formula	space group	method	result
La2AlSn	Amm2	r2SCAN	elastic stiffness C44 27.4 GPa; elastic stiffness C55 25.1 GPa; elastic stiffness C66 59.2 GPa
barium aluminum borate difluoride	P63/m	r2SCAN	O-site Vzz 6.52 ×10²¹ V/m²; asymmetry parameter η of the O EFG tensor 0.29; abs(CQ) for O 4.04 MHz; highest nuclear quadrupole resonance frequency of oxygen 1.19 MHz; F-site Vzz 4.64 ×10²¹ V/m²; asymmetry parameter η of the F EFG tensor 0.00